Simulation summary

In_Si defect 4.5 Å beneath the Mo/Si-terminated tetragonal MoSi₂(110) surface
functional: RPBE on rescaled rev-vdW-DF2 geometries
remark: the same calculation in rev-vdW-DF2 missed its lab check on pure metals
substitution energy (In taken from gaseous InH3 minus 3/2 H2, Si returned to solid Si): 0.77 eV

HfB2 (P6/mmm), C trapped at a vacancy of B, C next to 3 B
functional: RPBE on rescaled r2SCAN geometries
remark: not checked against measurements
binding energy of interstitial C to the vacancy (positive if they attract, without zero-point energy): 5.73 eV
binding energy of interstitial C to the vacancy (positive if they attract, with zero-point energy from r2SCAN): 5.78 eV

GaSe-type Ga₂SeTe bilayer (upper layer Te-Ga-Ga-Se, lower layer Se-Ga-Ga-Te, from the bottom) sliding from AbbA BccB to AbbA CaaC stacking, sites labeled bottom to top, uppercase for anions and lowercase for cations
functional: optB86b-vdW
remark: not checked against measurements
lattice constant (fixed at the lone layer's): 3.935 Å
change in the electrostatic potential step (vacuum above minus below): 73.1 mV
switchable 2D polarization (half the magnitude of the change in the vertical dipole per area): 0.323 pC/m
2D elastic constant C11 of one layer: 65.1 N/m
2D elastic constant C12 of one layer: 14.3 N/m

bare (010) β-Ga₂O₃, surface Ga atom (bonded to 3 O, and to I of the adsorbate; 0.1 Å below the adsorbate-free surface's top heavy atom; one of 2 alike) beside reacted SiH2I2 (split into SiH2 (on O) and 2 × I (on Ga)), surface concentration Γ = 0.73 nm⁻²
functional: HSE06 ΔSCF on r2SCAN+rVV10 geometries
remark: its lab check passed, but had no case like this; the surface is metastable, as it has a lower form; other products may be lower
core-level Ga 2p3/2 binding-energy shift (relative to the substrate's own line): 0.43 eV

adsorbate-free Co(0001), O atom (bonded to H and C, and to Co of the surface) of intact adsorbed CF3COOH, surface concentration Γ = 1.19 nm⁻²
functional: r2SCAN ΔSCF on r2SCAN+rVV10 geometries
remark: not checked against measurements
core-level O 1s binding-energy shift (relative to O bonded to H and C in gaseous CF3COOH, after adding the adsorbate-free surface's work function): -3.32 eV
initial-state part of the O 1s shift (relative to O bonded to H and C in gaseous CF3COOH, after adding the adsorbate-free surface's work function): -0.15 eV
final-state (screening) part of the O 1s shift (relative to O bonded to H and C in gaseous CF3COOH, after adding the adsorbate-free surface's work function): -3.17 eV

single In adatom on clean AlN(101̄0)
functional: transition-state theory on PBEsol with r2SCAN+rVV10's prefactor
remark: the same calculation in r2SCAN+rVV10 missed its lab check on barriers
rate per path of hopping in the second easiest direction (25 °C): 0.067 s⁻¹
rate per path of hopping in the second easiest direction (100 °C): 33 s⁻¹
rate per path of hopping in the second easiest direction (250 °C): 40000 s⁻¹
rate per path of hopping in the second easiest direction (400 °C): 2e+06 s⁻¹

C on Si's site near the interface of nitrided SiO2 on the polar faces of 4H-SiC, 0.7 Å into the 4H-SiC from interface 1, the Si face, (0001), of 4H-SiC against nitrided SiO2, at a site bonded to 3 C + 1 N
functional: HSE06 hybrid DFT
remark: one site in one model
net spin moment (charge state +1): 1 μB
length of the C atom's shortest bond, to N (charge state +1): 1.359 Å
intrinsic atomic orbital (IAO) charge of the C atom (charge state +1): 0.27 e
largest Hirshfeld spin of one atom, on C (charge state +1): 0.57 μB

a-GaZnO (Ga:Zn = 2:1), O atom (bonded to 2 Ga and 1 Zn; 3.58 Å from the defect) at an O vacancy (charge 0; the missing O was bonded to 3 Ga; nearest metals Ga at 1.5 Å, Ga at 1.9 Å, Ga at 2.2 Å, Ga at 3.1 Å and Zn at 3.4 Å)
functional: LAK on r2SCAN geometries
remark: such values missed their lab check; a learned potential made the glass; includes a lasting rearrangement of the glass
quadrupole coupling C_Q of ¹⁷O: 4.95 MHz

interstitial-type H defect near the interface of an orthorhombic HfO₂(100) layer on non-crystalline SiO₂, 1.0 Å inside a-SiO₂ from interface 2, coordinated by 1 O (q = +1) or by 1 Hf and 1 Si (q = -1)
functional: HSE06 hybrid DFT
remark: one site in one model; shallow levels aren't counted
stable charge with the Fermi level at the VBM of orthorhombic HfO2: 1 e
stable charge with the Fermi level at the CBM of orthorhombic HfO2: -1 e

aqueous conversion of [Zr(C8H4O4)(OH)2(H2O)3] (capped trigonal prismatic, singlet, ligand bound by 2 carboxyl O) to [Zr(C8H4O4)(OH)2(H2O)2] (octahedral, singlet, ligand bound by 2 carboxyl O), balanced by liquid water; ligand, in any protonation state: phthalate
functional: ωB97M-V/SMD//B3LYP-D4 with 12 explicit outer waters and a learned potential's vibrations
remark: not checked against measurements; unsure by about 10 kJ/mol
standard Gibbs energy change at 25 °C: 2.0 kJ/mol

Si(110) with one Si-H bond per outermost atom, of which 7.2 per nm² are converted to Si-F, recoil ejection of SiF from the surface, T = 0 K, supercell area 1.25 nm², outward normal recoil of the whole SiF species, with its Si atom 1.33 Å deeper than the topmost atom and 3 Si–Si bonds to the surface
functional: r2SCAN molecular dynamics
remark: this method missed its lab check on differences between elements' cohesive energies; a weaker kick sends it skimming sideways, and might free it in the end; the threshold for a recoil of one of its atoms alone could be quite different
threshold recoil energy: 8.64 eV
ratio of the threshold recoil energy to the frozen-atom removal energy: 1.34

single Na atom on free-standing graphene with a single C vacancy (biaxial tension, 4%), where the adatom comes to rest
functional: r2SCAN+rVV10
remark: this method missed its lab check
distance from the sheet's mid-plane: 1.92 Å